Calculated properties

Within r²SCAN, maucherite Ni11As8 is found to have a d_NN(Ni–As) of 2.29 angstrom.
K3Ho2YO6 (space group C2/m) was studied in r²SCAN, where its d_NN(Ho–O) equals 2.29 angstrom, its d_NN(Y–O) equals 2.30 angstrom and its d_NN(K–O) equals 2.77 angstrom.
Ni2Sc3Y (space group C2/m, monoclinic) was studied in r²SCAN, where its nearest-neighbour Ni–Ni distance equals 2.35 angstrom, its d_NN(Sc–Ni) equals 2.45 angstrom and its d_NN(Y–Ni) equals 2.89 angstrom.
Within r²SCAN, Sc2Pd3Sn (space group P-3m1) is found to have a d_NN(Sc–Pd) of 2.80 angstrom and a d_NN(Pd–Sn) of 2.82 angstrom.
MnTlSbI6 (space group P312, trigonal) was studied in r2SCAN+U+rVV10, where its d_NN(Mn–I) equals 2.92 angstrom, its d_NN(Sb–I) equals 3.02 angstrom and its d_NN(Tl–I) equals 3.41 angstrom.
Within r²SCAN, CuCaSr (space group Cmcm, orthorhombic) is found to have a nearest-neighbour Cu–Cu distance of 2.48 angstrom, a d_NN(Ca–Cu) of 2.98 angstrom and a d_NN(Sr–Cu) of 3.47 angstrom.
Pt2HfMg3 (space group Pmc21, orthorhombic) was studied in r²SCAN, where its d_NN(Mg–Pt) equals 2.61 angstrom and its d_NN(Hf–Pt) equals 2.69 angstrom.
K2TlDyI6 (space group R3) was studied in r2SCAN+rVV10, where its d_NN(Dy–I) equals 3.02 angstrom, its d_NN(Tl–I) equals 3.37 angstrom and its d_NN(K–I) equals 3.45 angstrom.
Within r2SCAN+U, PuNaK2Br6 (space group P21/c, monoclinic) is found to have a d_NN(Pu–Br) of 2.87 angstrom, a d_NN(Na–Br) of 2.95 angstrom and a d_NN(K–Br) of 3.30 angstrom.
Within r2SCAN+rVV10, ScNaGe2Cl8 (space group P-1, triclinic) is found to have a d_NN(Ge–Cl) of 2.29 angstrom, a d_NN(Sc–Cl) of 2.44 angstrom and a d_NN(Na–Cl) of 2.72 angstrom.
PtRhRu (space group Imm2, orthorhombic) was studied in r²SCAN, where its d_NN(Rh–Pt) equals 2.66 angstrom and its d_NN(Ru–Rh) equals 2.68 angstrom.
Within r²SCAN, Al3AgSr3Ge2 (space group P-62m, hexagonal) is found to have a d_NN(Al–Ge) of 2.87 angstrom, a d_NN(Ag–Al) of 2.88 angstrom and a d_NN(Sr–Ag) of 3.11 angstrom.
Within r²SCAN, Ta3Zr4 (space group P6/mmm, hexagonal) is found to have a nearest-neighbour Zr–Zr distance of 2.65 angstrom and a nearest-neighbour Ta–Ta distance of 2.73 angstrom.
Within r²SCAN, V5CrSi2 (space group P-4m2) is found to have a nearest-neighbour V–V distance of 2.30 angstrom, a d_NN(V–Cr) of 2.32 angstrom and a d_NN(V–Si) of 2.59 angstrom.
ZnMoF6 (space group P-31c) was studied in r2SCAN+U, where its d_NN(Mo–F) equals 1.97 angstrom and its d_NN(Zn–F) equals 2.02 angstrom.
CoTi6N3 (space group P21/m) was studied in r²SCAN, where its d_NN(Ti–N) equals 2.04 angstrom and its d_NN(Co–Ti) equals 2.29 angstrom.
AgH4Te (space group C2/m, monoclinic) was studied in r2SCAN+rVV10, where its nearest-neighbour H–H distance equals 0.75 angstrom, its d_NN(Ag–H) equals 2.49 angstrom and its nearest-neighbour Te–Te distance equals 2.77 angstrom.
Sb2TeBr (space group R-3m, rhombohedral) was studied in r2SCAN+rVV10, where its nearest-neighbour Sb–Sb distance equals 2.88 angstrom, its d_NN(Sb–Te) equals 2.96 angstrom and its d_NN(Sb–Br) equals 3.02 angstrom.
GaNi2La4Ge4 (space group C2/m, monoclinic) was studied in r²SCAN, where its d_NN(Ni–Ge) equals 2.40 angstrom, its d_NN(Ga–Ge) equals 2.92 angstrom and its d_NN(La–Ge) equals 3.08 angstrom.
Within r²SCAN, Al2IrLa8 (space group C2/m, monoclinic) is found to have a d_NN(La–Ir) of 2.83 angstrom, a nearest-neighbour La–La distance of 3.14 angstrom and a d_NN(La–Al) of 3.30 angstrom.
La5Se5S2 (space group C2/m, monoclinic) was studied in r2SCAN+rVV10, where its d_NN(La–S) equals 2.81 angstrom and its d_NN(La–Se) equals 2.97 angstrom.
Within r2SCAN+U+rVV10, Fe2EuBr8 (space group C2/m, monoclinic) is found to have a d_NN(Fe–Br) of 2.31 angstrom and a d_NN(Eu–Br) of 2.95 angstrom.
Al4Ga3W2 (space group C2/m, monoclinic) was studied in r²SCAN, where its d_NN(W–Ga) equals 2.59 angstrom, its nearest-neighbour Ga–Ga distance equals 2.63 angstrom and its nearest-neighbour Al–Al distance equals 2.64 angstrom.
Within r²SCAN, NpAc5N6 (space group C2/m, monoclinic) is found to have a d_NN(Np–N) of 2.29 angstrom and a d_NN(Ac–N) of 2.60 angstrom.